Compound; System; Theory; Remark; Ea,des of the gaseous product at 250 °C (Arrhenius) [eV]; log10 of the product desorption prefactor in s⁻¹ (250 °C); log10 of the desorption rate constant of the gaseous product in s⁻¹ at 250 °C
amorphous SiO2 with 4.1 OH/nm²; "reaction C5H10F3OSi* + H* → C5H11F3OSi at a full inhibitor layer of (dimethylamino)dimethyl(3,3,3-trifluoropropyl)silane (bound by SiMe2(C2H4CF3)(NMe2) + H* → SiC5H10F3* + C2H7N; 2.1 per nm²), 1.45 nm² cell"; transition-state theory on r²SCAN+rVV10; "this method missed its lab check on layers' densities and losses; one patch of a glass that a learned potential made; the reference surface relaxed to a lower form; the slab has a lower form"; 0.77; 17.9; 10.4